Simulation summary

Task: estimate the DFT (PBE) result for trigonal Ga₅AlN₆ [#156] (biaxially strained by -2.4% in the (10-10) plane).
Answer: theoretical minimum direct energy gap 2.106 eV